First-principles data

According to LDA, a (110) slab of Fe₃MnPtNi in P4mm, No. 99 (5.4 Å slab) (remark: doubtful: it includes the strain energy of another functional's geometry) has a surface energy per unit area of 3.56 J/m². According to LDA, a (100) slab of SnSiO₄ in Pmn2₁, No. 31 (7.4 Å slab) (remark: doubtful: it includes the strain energy of another functional's geometry) has a surface energy per unit area of 2.09 J/m².